Relaxed structures from a DFT study of these cases:
- H2 adsorbed on amorphous Al2O3 with 7.2 OH per nm², carrying the product of O-H* + RuCpEt(CO)2 → O-RuEt(CO)2* + CpH
- the reaction RuEt(CO)2* + H2 → RuH(CO)2* + C2H6 on amorphous Al2O3 with 7.2 OH per nm², carrying the product of O-H* + RuCpEt(CO)2 → O-RuEt(CO)2* + CpH

They can include metastable forms and reference structures, such as a clean host or a free molecule. Learned potentials proposed many of the starting structures, and made any amorphous part.

A slab (Al36C4H18O63Ru), relaxed in r2SCAN+rVV10 with the first 52 atoms held:
122
Lattice="10.3634 0 0 -0.0736 10.699 0 0 0 30" pbc="T T F"
H 0.559 4.656 6
H 9.607 0.713 6.198
H 5.632 10.403 6.731
O 0.467 5.129 6.828
O 9.748 10.666 6.761
H 9.216 6.821 7.071
O 5.081 10.394 7.52
H 5.85 3.325 7.611
H 1.074 0.032 7.696
O 8.667 6.339 7.703
O 9.895 2.857 7.856
O 7.309 9.059 7.923
O 7.394 1.112 8.008
O 5.21 2.731 8.013
O 2.407 3.369 8.13
Al 9.449 4.684 8.081
Al 1.776 5.05 8.104
O 2.843 6.349 8.106
Al 8.641 10.293 8.097
O 1.708 0.529 8.281
Al 1.059 2.227 8.485
Al 5.694 1.061 8.626
O 7.882 4.029 8.639
O 9.609 8.793 8.656
Al 8.473 2.212 8.85
Al 5.698 9.097 8.78
Al 8.071 7.672 8.858
O 3.776 9.044 9.201
Al 3.864 3.176 9.336
O 0.419 4.942 9.326
O 9.387 0.712 9.424
Al 3.141 7.388 9.432
O 4.031 1.361 9.509
O 6.329 7.542 9.528
Al 2.936 10.63 9.5
O 5.972 10.427 9.972
Al 6.879 4.149 10.114
O 0.801 2.328 10.245
O 5.134 4.168 10.174
Al 10.305 8.272 10.16
O 1.593 7.613 10.329
O 9.011 7.104 10.36
O 7.605 2.534 10.503
O 2.728 4.054 10.619
Al 0.226 0.58 10.739
O 4.096 6.629 10.674
Al 0.954 4.024 10.782
O 1.936 10.629 10.955
O 7.274 5.504 11.122
Al 5.875 6.843 11.183
O 9.971 9.604 11.252
Al 4.009 4.947 11.604
Al 8.887 5.934 11.695
Al 5.935 10.137 11.67
O 10.062 4.556 11.961
Al 8.068 1.791 12.062
Al 1.972 7.265 12.081
O 9.813 1.368 12.209
O 6.341 8.415 12.183
O 7.186 0.375 12.462
O 2.46 5.643 12.562
O 5.226 5.951 12.614
O 4.427 10.528 12.583
O 0.255 7.44 12.68
Al 2.547 10.377 12.689
O 4.505 3.551 12.78
Al 10.055 9.142 12.895
O 2.734 8.521 13.063
O 7.603 3.047 13.187
O 2.309 1.404 13.343
O 8.617 5.938 13.505
O 0.868 10.21 13.541
Al 0.413 1.205 13.715
Al 3.48 2.58 13.832
Al 6 3.278 13.794
Al 9.703 4.386 13.813
Al 7.029 8.52 13.845
O 8.787 8.641 13.983
Al 5.085 0.111 14.265
Al 2.268 5.34 14.3
Al 5.123 6.121 14.313
O 0.303 2.921 14.352
O 5.025 1.861 14.514
Al 9.942 7.058 14.467
O 0.559 5.545 14.552
H 1.245 3.247 14.688
O 2.616 3.73 14.807
O 6.473 7.143 14.789
O 6.522 9.991 14.769
O 9.426 0.906 14.942
O 6.041 4.695 14.904
O 3.478 6.558 14.863
Al 2.821 8.313 14.927
Al 7.628 5.626 15.07
O 3.702 9.927 15.089
O 0.963 8.077 15.227
O 8.657 4.152 15.314
Al 7.984 10.679 15.583
Al 9.149 2.519 15.826
O 8.83 6.744 15.939
H 0.656 8.664 15.928
H 1.679 0.277 16.249
O 7.58 1.594 16.277
H 8.522 7.589 16.326
O 8.399 9.433 16.733
H 6.862 1.895 16.839
O 3.074 8.328 16.779
Ru 3.808 10.197 17.19
C 2.002 0.409 17.289
O 10.084 2.556 17.274
C 4.633 1.151 17.391
H 2.796 7.645 17.389
H 2.079 1.476 17.481
O 5.086 2.192 17.621
H 0.025 3.407 17.586
H 8.764 9.684 17.583
H 0.822 9.398 18.08
H 0.09 0.294 18.185
C 0.973 10.465 18.266
C 3.947 10.067 19.019
H 1.309 10.578 19.298
O 4.063 9.965 20.16

A slab (Al36C4H20O63Ru), relaxed in r2SCAN+rVV10 with the first 52 atoms held:
124
Lattice="10.3634 0 0 -0.0736 10.699 0 0 0 30" pbc="T T F"
H 0.559 4.656 6
H 9.607 0.713 6.198
H 5.632 10.403 6.731
O 0.467 5.129 6.828
O 9.748 10.666 6.761
H 9.216 6.821 7.071
O 5.081 10.394 7.52
H 5.85 3.325 7.611
H 1.074 0.032 7.696
O 8.667 6.339 7.703
O 9.895 2.857 7.856
O 7.309 9.059 7.923
O 7.394 1.112 8.008
O 5.21 2.731 8.013
O 2.407 3.369 8.13
Al 9.449 4.684 8.081
Al 1.776 5.05 8.104
O 2.843 6.349 8.106
Al 8.641 10.293 8.097
O 1.708 0.529 8.281
Al 1.059 2.227 8.485
Al 5.694 1.061 8.626
O 7.882 4.029 8.639
O 9.609 8.793 8.656
Al 8.473 2.212 8.85
Al 5.698 9.097 8.78
Al 8.071 7.672 8.858
O 3.776 9.044 9.201
Al 3.864 3.176 9.336
O 0.419 4.942 9.326
O 9.387 0.712 9.424
Al 3.141 7.388 9.432
O 4.031 1.361 9.509
O 6.329 7.542 9.528
Al 2.936 10.63 9.5
O 5.972 10.427 9.972
Al 6.879 4.149 10.114
O 0.801 2.328 10.245
O 5.134 4.168 10.174
Al 10.305 8.272 10.16
O 1.593 7.613 10.329
O 9.011 7.104 10.36
O 7.605 2.534 10.503
O 2.728 4.054 10.619
Al 0.226 0.58 10.739
O 4.096 6.629 10.674
Al 0.954 4.024 10.782
O 1.936 10.629 10.955
O 7.274 5.504 11.122
Al 5.875 6.843 11.183
O 9.971 9.604 11.252
Al 4.009 4.947 11.604
Al 8.887 5.932 11.69
Al 5.929 10.142 11.676
O 10.061 4.554 11.956
Al 8.073 1.789 12.06
Al 1.979 7.269 12.082
O 9.821 1.37 12.212
O 6.329 8.416 12.179
O 7.197 0.369 12.451
O 2.473 5.652 12.574
O 5.227 5.947 12.611
O 4.427 10.525 12.62
O 0.264 7.442 12.673
Al 2.544 10.382 12.681
O 4.512 3.541 12.79
Al 10.057 9.144 12.893
O 2.735 8.528 13.072
O 7.605 3.04 13.19
O 2.321 1.398 13.361
O 8.616 5.934 13.497
O 0.874 10.211 13.527
Al 0.422 1.203 13.723
Al 6.005 3.266 13.808
Al 9.7 4.379 13.806
Al 7.032 8.523 13.834
Al 3.487 2.579 13.852
O 8.784 8.624 13.955
Al 5.088 0.092 14.308
O 0.311 2.924 14.347
Al 2.267 5.347 14.311
Al 5.129 6.119 14.308
Al 9.936 7.053 14.439
O 5.024 1.849 14.543
O 0.553 5.533 14.543
H 1.244 3.252 14.688
O 2.626 3.739 14.816
O 6.476 7.144 14.78
O 6.549 9.994 14.767
O 9.438 0.917 14.946
O 6.045 4.695 14.907
O 3.494 6.56 14.891
Al 2.797 8.307 14.932
Al 7.633 5.63 15.069
O 0.95 8.063 15.186
O 3.782 9.831 15.163
O 8.658 4.156 15.308
Al 8.001 10.689 15.582
Al 9.156 2.529 15.829
O 8.838 6.752 15.93
H 0.839 8.162 16.14
H 1.582 10.558 16.129
O 7.585 1.607 16.267
H 8.526 7.601 16.307
O 8.398 9.458 16.744
H 6.888 1.885 16.865
O 2.799 8.226 16.85
H 2.106 1.301 17.032
C 2.012 0.215 17.103
H 3.172 7.405 17.18
O 10.081 2.604 17.279
Ru 3.868 9.981 17.274
H 9.059 9.674 17.405
C 4.706 0.929 17.533
H 0.054 3.46 17.543
C 5.467 8.78 17.473
O 5.146 1.971 17.771
O 6.137 7.923 17.809
H 0.053 0.353 17.992
C 0.936 10.562 18.192
H 0.798 9.479 18.285
H 3.248 10.171 18.812
H 3.991 9.688 18.934
H 1.322 0.237 19.172

A slab (Al36C4H20O63Ru), relaxed in r2SCAN+rVV10 with the first 52 atoms held:
124
Lattice="10.3634 0 0 -0.0736 10.699 0 0 0 30" pbc="T T F"
H 0.559 4.656 6
H 9.607 0.713 6.198
H 5.632 10.403 6.731
O 0.467 5.129 6.828
O 9.748 10.666 6.761
H 9.216 6.821 7.071
O 5.081 10.394 7.52
H 5.85 3.325 7.611
H 1.074 0.032 7.696
O 8.667 6.339 7.703
O 9.895 2.857 7.856
O 7.309 9.059 7.923
O 7.394 1.112 8.008
O 5.21 2.731 8.013
O 2.407 3.369 8.13
Al 9.449 4.684 8.081
Al 1.776 5.05 8.104
O 2.843 6.349 8.106
Al 8.641 10.293 8.097
O 1.708 0.529 8.281
Al 1.059 2.227 8.485
Al 5.694 1.061 8.626
O 7.882 4.029 8.639
O 9.609 8.793 8.656
Al 8.473 2.212 8.85
Al 5.698 9.097 8.78
Al 8.071 7.672 8.858
O 3.776 9.044 9.201
Al 3.864 3.176 9.336
O 0.419 4.942 9.326
O 9.387 0.712 9.424
Al 3.141 7.388 9.432
O 4.031 1.361 9.509
O 6.329 7.542 9.528
Al 2.936 10.63 9.5
O 5.972 10.427 9.972
Al 6.879 4.149 10.114
O 0.801 2.328 10.245
O 5.134 4.168 10.174
Al 10.305 8.272 10.16
O 1.593 7.613 10.329
O 9.011 7.104 10.36
O 7.605 2.534 10.503
O 2.728 4.054 10.619
Al 0.226 0.58 10.739
O 4.096 6.629 10.674
Al 0.954 4.024 10.782
O 1.936 10.629 10.955
O 7.274 5.504 11.122
Al 5.875 6.843 11.183
O 9.971 9.604 11.252
Al 4.009 4.947 11.604
Al 8.886 5.931 11.693
Al 5.934 10.139 11.67
O 10.061 4.554 11.958
Al 8.07 1.792 12.062
Al 1.978 7.266 12.08
O 9.814 1.363 12.214
O 6.338 8.417 12.184
O 7.18 0.381 12.463
O 2.466 5.647 12.568
O 5.229 5.951 12.612
O 4.426 10.532 12.582
O 0.266 7.448 12.687
Al 2.547 10.38 12.689
O 4.511 3.551 12.78
Al 10.053 9.147 12.896
O 2.741 8.521 13.059
O 7.613 3.052 13.188
O 2.311 1.404 13.346
O 8.617 5.937 13.501
O 0.873 10.208 13.537
Al 0.413 1.198 13.724
Al 3.482 2.582 13.832
Al 6.006 3.276 13.795
Al 9.696 4.377 13.81
Al 7.03 8.522 13.846
O 8.785 8.634 13.972
Al 5.088 0.113 14.263
Al 2.266 5.344 14.306
Al 5.131 6.117 14.31
O 0.299 2.915 14.353
O 5.028 1.862 14.513
O 0.552 5.53 14.546
Al 9.949 7.056 14.452
H 1.239 3.246 14.686
O 2.615 3.731 14.803
O 6.477 7.143 14.792
O 6.522 9.993 14.771
O 6.049 4.695 14.904
O 3.494 6.554 14.877
Al 2.83 8.31 14.916
O 9.426 0.902 14.958
Al 7.637 5.632 15.072
O 3.707 9.921 15.084
O 0.986 8.054 15.214
O 8.657 4.156 15.319
Al 7.976 10.683 15.599
Al 9.149 2.522 15.831
O 8.843 6.756 15.935
H 1.599 0.021 16.216
H 0.841 8.216 16.154
O 7.573 1.607 16.277
H 8.524 7.606 16.307
H 6.858 1.906 16.844
O 2.992 8.319 16.794
O 8.333 9.434 16.762
C 1.945 0.335 17.209
H 2.003 1.42 17.227
Ru 3.788 10.191 17.178
O 10.091 2.587 17.276
H 3.197 7.538 17.308
C 4.591 1.154 17.389
H 8.867 9.656 17.527
O 5.052 2.192 17.615
H -0.024 3.457 17.587
H 0.063 0.308 18.179
H 0.852 9.438 18.283
C 0.966 10.525 18.302
C 3.889 10.062 19.012
H 1.825 2.714 19.179
H 1.396 0.109 19.293
H 2.435 2.931 19.546
O 3.972 9.951 20.155

A slab (Al36C4H18O63Ru), relaxed in r2SCAN+rVV10 with the first 52 atoms held:
122
Lattice="10.3634 0 0 -0.0736 10.699 0 0 0 30" pbc="T T F"
H 0.559 4.656 6
H 9.607 0.713 6.198
H 5.632 10.403 6.731
O 0.467 5.129 6.828
O 9.748 10.666 6.761
H 9.216 6.821 7.071
O 5.081 10.394 7.52
H 5.85 3.325 7.611
H 1.074 0.032 7.696
O 8.667 6.339 7.703
O 9.895 2.857 7.856
O 7.309 9.059 7.923
O 7.394 1.112 8.008
O 5.21 2.731 8.013
O 2.407 3.369 8.13
Al 9.449 4.684 8.081
Al 1.776 5.05 8.104
O 2.843 6.349 8.106
Al 8.641 10.293 8.097
O 1.708 0.529 8.281
Al 1.059 2.227 8.485
Al 5.694 1.061 8.626
O 7.882 4.029 8.639
O 9.609 8.793 8.656
Al 8.473 2.212 8.85
Al 5.698 9.097 8.78
Al 8.071 7.672 8.858
O 3.776 9.044 9.201
Al 3.864 3.176 9.336
O 0.419 4.942 9.326
O 9.387 0.712 9.424
Al 3.141 7.388 9.432
O 4.031 1.361 9.509
O 6.329 7.542 9.528
Al 2.936 10.63 9.5
O 5.972 10.427 9.972
Al 6.879 4.149 10.114
O 0.801 2.328 10.245
O 5.134 4.168 10.174
Al 10.305 8.272 10.16
O 1.593 7.613 10.329
O 9.011 7.104 10.36
O 7.605 2.534 10.503
O 2.728 4.054 10.619
Al 0.226 0.58 10.739
O 4.096 6.629 10.674
Al 0.954 4.024 10.782
O 1.936 10.629 10.955
O 7.274 5.504 11.122
Al 5.875 6.843 11.183
O 9.971 9.604 11.252
Al 4.009 4.947 11.604
Al 8.888 5.93 11.691
Al 5.936 10.139 11.67
O 10.057 4.549 11.955
Al 8.075 1.794 12.06
Al 1.974 7.264 12.079
O 9.818 1.364 12.213
O 6.342 8.416 12.185
O 7.178 0.389 12.459
O 2.472 5.651 12.577
O 5.226 5.954 12.616
O 4.43 10.53 12.585
O 0.254 7.437 12.673
Al 2.552 10.381 12.688
O 4.516 3.545 12.774
Al 10.056 9.143 12.895
O 2.729 8.524 13.057
O 7.624 3.061 13.183
O 2.32 1.401 13.355
O 8.61 5.926 13.5
O 0.873 10.206 13.539
Al 0.42 1.199 13.723
Al 3.491 2.582 13.838
Al 6.011 3.279 13.786
Al 9.679 4.355 13.805
Al 7.03 8.516 13.848
O 8.786 8.637 13.975
Al 5.106 0.106 14.268
O 0.309 2.913 14.348
Al 2.264 5.349 14.317
Al 5.125 6.122 14.314
Al 9.941 7.034 14.435
O 5.042 1.859 14.514
O 0.543 5.509 14.537
H 1.237 3.25 14.679
O 2.637 3.74 14.811
O 6.477 7.14 14.798
O 6.545 9.993 14.763
O 9.425 0.914 14.948
O 6.043 4.693 14.901
O 3.491 6.571 14.898
Al 2.805 8.324 14.918
Al 7.632 5.624 15.074
O 3.754 9.877 15.075
O 0.966 8.028 15.187
O 8.642 4.135 15.322
Al 8.017 10.643 15.586
Al 9.13 2.507 15.856
O 8.849 6.738 15.928
H 0.859 8.074 16.146
O 7.581 1.543 16.322
H 8.562 7.605 16.29
H 0.995 10.232 16.403
H 1.57 1.264 16.665
O 8.51 9.405 16.713
H 6.815 1.848 16.813
O 2.813 8.337 16.837
C 1.677 0.23 16.969
H 3.309 7.613 17.225
Ru 3.618 10.248 17.175
O 10.079 2.62 17.294
C 4.377 1.243 17.372
H 10.33 3.509 17.549
O 4.862 2.274 17.566
H 8.182 9.46 17.612
C 5.239 9.524 17.884
C 1.802 0.003 18.394
O 6.127 9.127 18.501
H 1.212 9.834 18.798
H 2.911 10.355 18.755
H 1.727 0.884 19.028

A slab (Al36C2H14O63Ru), relaxed in r2SCAN+rVV10 with the first 52 atoms held:
116
Lattice="10.3634 0 0 -0.0736 10.699 0 0 0 30" pbc="T T F"
H 0.559 4.656 6
H 9.607 0.713 6.198
H 5.632 10.403 6.731
O 0.467 5.129 6.828
O 9.748 10.666 6.761
H 9.216 6.821 7.071
O 5.081 10.394 7.52
H 5.85 3.325 7.611
H 1.074 0.032 7.696
O 8.667 6.339 7.703
O 9.895 2.857 7.856
O 7.309 9.059 7.923
O 7.394 1.112 8.008
O 5.21 2.731 8.013
O 2.407 3.369 8.13
Al 9.449 4.684 8.081
Al 1.776 5.05 8.104
O 2.843 6.349 8.106
Al 8.641 10.293 8.097
O 1.708 0.529 8.281
Al 1.059 2.227 8.485
Al 5.694 1.061 8.626
O 7.882 4.029 8.639
O 9.609 8.793 8.656
Al 8.473 2.212 8.85
Al 5.698 9.097 8.78
Al 8.071 7.672 8.858
O 3.776 9.044 9.201
Al 3.864 3.176 9.336
O 0.419 4.942 9.326
O 9.387 0.712 9.424
Al 3.141 7.388 9.432
O 4.031 1.361 9.509
O 6.329 7.542 9.528
Al 2.936 10.63 9.5
O 5.972 10.427 9.972
Al 6.879 4.149 10.114
O 0.801 2.328 10.245
O 5.134 4.168 10.174
Al 10.305 8.272 10.16
O 1.593 7.613 10.329
O 9.011 7.104 10.36
O 7.605 2.534 10.503
O 2.728 4.054 10.619
Al 0.226 0.58 10.739
O 4.096 6.629 10.674
Al 0.954 4.024 10.782
O 1.936 10.629 10.955
O 7.274 5.504 11.122
Al 5.875 6.843 11.183
O 9.971 9.604 11.252
Al 4.009 4.947 11.604
Al 8.889 5.935 11.699
Al 5.937 10.136 11.667
O 10.063 4.556 11.963
Al 8.067 1.796 12.065
Al 1.966 7.261 12.079
O 9.811 1.367 12.204
O 6.346 8.416 12.185
O 7.165 0.392 12.473
O 2.463 5.644 12.567
O 5.224 5.956 12.618
O 4.425 10.522 12.573
O 0.244 7.432 12.671
Al 2.547 10.379 12.688
O 4.509 3.55 12.773
Al 10.055 9.137 12.894
O 2.724 8.521 13.056
O 7.61 3.062 13.184
O 2.31 1.406 13.336
O 8.614 5.928 13.513
O 0.866 10.209 13.544
Al 0.411 1.205 13.711
Al 3.482 2.581 13.827
Al 6.002 3.282 13.787
Al 9.7 4.379 13.817
Al 7.028 8.513 13.85
O 8.785 8.637 13.983
Al 5.097 0.113 14.246
O 0.311 2.921 14.346
Al 2.269 5.345 14.306
Al 5.118 6.125 14.319
O 5.032 1.86 14.502
Al 9.934 7.051 14.468
O 0.559 5.545 14.554
H 1.248 3.246 14.683
O 2.628 3.735 14.804
O 6.473 7.139 14.795
O 6.521 9.984 14.777
O 9.399 0.915 14.906
O 6.038 4.693 14.905
O 3.472 6.577 14.873
Al 2.803 8.326 14.917
Al 7.627 5.615 15.079
O 3.693 9.942 15.063
O 0.942 8.084 15.221
O 8.663 4.139 15.33
Al 7.988 10.676 15.578
Al 9.16 2.502 15.836
H 0.604 8.768 15.812
O 8.828 6.733 15.943
O 7.579 1.581 16.299
H 8.534 7.576 16.342
O 8.477 9.451 16.723
H 6.848 1.88 16.844
O 3.006 8.404 16.784
H 2.255 0.494 17.027
Ru 3.487 10.36 17.115
O 10.152 2.422 17.239
C 4.346 1.31 17.305
H 2.541 7.819 17.384
O 4.878 2.312 17.518
H 0.216 3.205 17.582
H 8.76 9.739 17.593
C 3.226 10.393 18.939
O 3.041 10.401 20.073
